[r2SCAN] VMoB3 (space group Cmcm): nearest-neighbour spacing d(B–B) = 1.75 Å, V–B nearest-neighbor distance = 2.19 Å, Mo–B nearest-neighbor distance = 2.35 Å